Computed values

formula	space group	system	functional	remark	result
YRu<sub>3</sub>Si<sub>2</sub>	P6/mmm	-3% biaxial strain in the (10-10) plane	PET-MAD-S 1.6 (machine-learned potential)	-	elastic strain energy 30.36 meV atom⁻¹; average of the two in-plane principal stresses (tension taken as positive) -9.875 GPa
Zn<sub>5</sub>S<sub>3</sub>SeTe	R3m	-3.6% biaxial strain in the (0001) plane	LDA	-	elastic strain energy 26.64 meV atom⁻¹; average of the two in-plane principal stresses (tension taken as positive) -5.886 GPa
InGa<sub>3</sub>As<sub>3</sub>Sb	Amm2	+4.5% shear strain between [010] and [100]	SevenNet-0 (machine-learned potential)	-	elastic strain energy 2.573 meV atom⁻¹; τ 0.682 GPa
ordered In₀.₂Ga₀.₂Al₀.₆P	Imm2	(010) in-plane biaxial strain of +2.4%, no out-of-plane cell relaxation	GFN1-xTB (tight binding)	-	elastic strain energy 12.81 meV atom⁻¹; average of the two in-plane principal stresses (tension taken as positive) 3.594 GPa
HfZr<sub>3</sub>O<sub>8</sub>	P-4m2	+3% biaxial strain in the (001) plane	PET-OMat-S (machine-learned potential)	-	elastic strain energy 32.72 meV atom⁻¹; average of the two in-plane principal stresses (tension taken as positive) 14.43 GPa
ZrP2	Pnma	-1.5% uniaxial strain along [010]	MACE-MPA-0 (machine-learned potential)	-	elastic strain energy 2.381 meV atom⁻¹; uniaxial stress σ (positive in tension) -3.130 GPa
Ag<sub>2</sub>CuSn	Pmm2	+1.6% biaxial strain in the (001) plane, other dimensions held	PBEsol	doubtful	elastic strain energy 5.621 meV atom⁻¹
GeSi2	P-3m1	+3.6% biaxial strain in the (0001) plane	Tersoff (force field)	-	elastic strain energy 32.55 meV atom⁻¹; average of the two in-plane principal stresses (tension taken as positive) 6.579 GPa
WMo	Cmmm	+1% biaxial strain in the (001) plane	PBE	-	elastic strain energy 4.402 meV atom⁻¹; average of the two in-plane principal stresses (tension taken as positive) 4.371 GPa
Y<sub>2</sub>ScNbO<sub>7</sub>	Cm	+2.4% biaxial strain in the (010) plane	PBE	-	elastic strain energy 8.778 meV atom⁻¹; average of the two in-plane principal stresses (tension taken as positive) 3.765 GPa
VSi	Amm2	-1% uniaxial strain along [001]	MACE-MPA-0 (machine-learned potential)	doubtful: it relaxed to a cell whose proportions differ from the given one's by over 8%	elastic strain energy 0.318 meV atom⁻¹; uniaxial stress σ (positive in tension) -0.788 GPa
SnGeSeTe	Pmn2<sub>1</sub>	-1% uniaxial strain along [001]	optB88-vdW	-	elastic strain energy 0.155 meV atom⁻¹; uniaxial stress σ (positive in tension) -0.155 GPa
BaMg<sub>2</sub>Bi<sub>2</sub>	P-3m1	+3% biaxial strain in the (0001) plane	PBE	-	elastic strain energy 11.82 meV atom⁻¹; average of the two in-plane principal stresses (tension taken as positive) 1.775 GPa
SiC (carborundum)	Imm2	-4.5% biaxial strain in the (001) plane	Tersoff (force field)	doubtful: it relaxed to a cell whose proportions differ from the given one's by over 8%	elastic strain energy 246.1 meV atom⁻¹; average of the two in-plane principal stresses (tension taken as positive) -84.82 GPa
BaSrTi2O6	Amm2	-2.4% biaxial strain in the (001) plane	r2SCAN	-	elastic strain energy 17.63 meV atom⁻¹; average of the two in-plane principal stresses (tension taken as positive) -9.877 GPa
Ti<sub>5</sub>WC<sub>3</sub>	Cm	+3.38% shear strain between [010] and [100]	PET-MAD-S 1.6 (machine-learned potential)	-	elastic strain energy 5.139 meV atom⁻¹; τ 3.793 GPa